DFT results

Task: estimate the DFT (PBEsol) result for AgSe in No. 216.
Answer: lattice parameter a 5.842 Å, crystal density 6.226 g/cm³ and average nearest-neighbour interatomic distance 2.529 Å